1. BHOC(CH3)(CHC(CH3)(O)) adsorbed on the Mo(111) surface: r²SCAN+rVV10//rev-vdW-DF2 (remark: the same calculation in rev-vdW-DF2 missed its lab check) formation energy with BH3(g), H2O(g), CH4(g) and H2(g) as reference species 0.95 eV
2. cubic copper [#225], substitutional Ti-Ti pair on Cu sites, separated by 4.40 Å, their lattice sites by 4.37 Å, 2 host atoms adjacent to both, 108-site supercell: DFT (r2SCAN) (remark: this method missed its lab check on indium's pairs in Cu and Ag; the interaction reaches far, so further shells and periodic images may matter) Eb (positive if bound) 0.111 eV
3. amorphous In-Ga-Zn oxide (In:Ga:Zn = 2:1:1), Ga atom (neighbours O at 1.81, 1.82 and 1.91 Å; H at 1.57 Å; nearest metal Ga at 2.85 Å; 1.57 Å from the defect) at an O vacancy holding two H (charge 0; as two H on metals; the missing O was bonded to 1 In, 1 Ga and 2 Zn; nearest metals In at 1.9 Å, Ga at 2.0 Å, Zn at 2.1 Å, Zn at 2.2 Å and Zn at 3.6 Å): LAK ΔSCF on r²SCAN geometries (remark: not checked against measurements; a learned potential made the glass) ΔEB(Ga 2p) with respect to the pristine-film Ga average -0.02 eV
4. InGaZnO4 in the amorphous phase, H atom (neighbours Ga at 1.60 Å (which has 4 O); nearest O at 2.39 and 2.43 Å) at interstitial H (charge -1; as H on metal; nearest metals Ga at 1.6 Å, Ga at 2.6 Å, In at 2.7 Å, Zn at 2.9 Å and Ga at 3.0 Å): DFT (r2SCAN) (remark: such values missed their lab check, which had only other elements; a learned potential made the glass; usually not the lowest form at this charge) ²H NMR quadrupolar coupling parameter C_Q 0.066 MHz, quadrupolar asymmetry 0.11